Simulation summary

## potassium chromium disulfide (KCrS2) [P-3m1], (10-10) surface plane, film 9.3 angstroms in thickness
SCAN+rVV10 results
remark: doubtful: it includes the strain energy of another functional's geometry
surface energy γ: 0.65 J/m²

## Sn3Ge4C(11-20) surface [P3m1], film 4.0 angstroms in thickness
GGA-PBEsol results
surface energy γ: 0.60 J/m²